amorphous SiO2 with 4.1 OH per nm², reaction O-H* + HfCp2Me2 → O-Hf(C5H5)2Me* + CH4 (HfCp2Me2 = bis(cyclopentadienyl)dimethylhafnium) at a full inhibitor layer of trimethoxy(propyl)silane (bound by Si(nPr)(OMe)3 + H* → SiC5H13O2* + CH4O; 2.8 per nm²), 1.45 nm² cell; r2SCAN+rVV10 (remark: not checked against measurements; from a constrained structure, not a true saddle; one patch of a glass that a learned potential made; the slab has a lower form); E_TS − E(separated reactants) 4.01 eV; reaction barrier from the adsorbed state 4.61 eV; inhibitor-induced shift in transition-state energy (inhibited minus uninhibited surface, each at its best site) 4.75 eV
clean (0001) facet of Ru, reaction Hf(MeCp)2Me(OMe) → C14H19HfO* + H* (by C-H scission; Hf(MeCp)2Me(OMe) = methoxo(methyl)bis(methylcyclopentadienyl)hafnium) at a full inhibitor layer of aniline (bound by aniline → C6H6N* + ½ H2; 1.9 per nm²), less one molecule per cell,, 1.57 nm² surface unit cell; rev-vdW-DF2//r2SCAN+rVV10 (remark: not checked against measurements; an unconfirmed saddle; other bonds change too); E_TS − E(separated reactants) -1.15 eV; reaction barrier from the adsorbed state 0.25 eV; inhibitor-induced shift in transition-state energy (inhibited minus uninhibited surface, each at its best site) 0.58 eV
a-Si3N4 with 4.3 NH2/nm² and 4.3 NH/nm², reaction [C6H4N3]* + HfCl4 → Cl* + [C6H4N3]HfCl3 at a full inhibitor layer of benzotriazole (bound by benzotriazole + NH2* → C6H4N3* + NH3; 3.4 per nm²), less one molecule per cell,, 1.16 nm² surface unit cell; optB88-vdW//r2SCAN+rVV10 (remark: not checked against measurements; an unconfirmed saddle; its edge-sharing tetrahedra may be unusually reactive; one patch of a glass that a learned potential made; the slab has a lower form); E_TS − E(separated reactants) -0.64 eV; reaction barrier from the adsorbed state 0.75 eV
bare W(110), reaction Mo(CO)6 → Mo(CO)5* + CO* at a full inhibitor layer of methanesulfonic acid (bound by MeSO3H → CH3SO3* + ½ H2; 6.1 per nm²), 1.48 nm² cell; optB88-vdW//r2SCAN+rVV10 (remark: not checked against measurements; from a constrained structure, not a true saddle); E_TS − E(separated reactants) 7.45 eV; reaction barrier from the adsorbed state 7.92 eV; inhibitor-induced shift in transition-state energy (inhibited minus uninhibited surface, each at its best site) 11.95 eV
amorphous Al2O3 with 7.2×10¹⁴ OH/cm², reaction B2H6 → B2H6* (in which its B-H bond parts), 1.11 nm² surface unit cell; rev-vdW-DF2//r2SCAN+rVV10 (remark: r2SCAN+rVV10 missed its lab check on barriers; one patch of a glass that a learned potential made; the slab has a lower form); E_TS − E(separated reactants) -0.05 eV
amorphous Ta2O5 with 4.7 OH per nm², reaction O-[C4H12NSi]* + HfCl4 → O-HfCl3* + [C4H12NSi]Cl at a full inhibitor layer of bis(dimethylamino)dimethylsilane (bound by SiMe2(NMe2)2 + H* → SiC4H12N* + C2H7N; 3.1 per nm²), less one molecule per cell,, 1.27 nm² cell; HSE06-D3(BJ)//r2SCAN+rVV10 (remark: not checked against measurements; one patch of a glass that a learned potential made; the slab has a lower form); E_TS − E(separated reactants) 0.69 eV; ΔE_rxn (separated reactants → adsorbed products) -0.69 eV
clean (100) surface of TiN, reaction [C4H4N]* + Ru(EtCp)2 → EtCp* + [C4H4N]Ru(EtCp)* (Ru(EtCp)2 = bis(ethylcyclopentadienyl)ruthenium) at a full inhibitor layer of pyrrole (bound by pyrrole → C4H4N* + ½ H2; 3.9 per nm²), 1.78 nm² surface unit cell; rev-vdW-DF2//r2SCAN+rVV10 (remark: not checked against measurements; from a constrained structure, not a true saddle; the constraint may raise the top); E_TS − E(separated reactants) 2.24 eV; reaction barrier from the adsorbed state 2.65 eV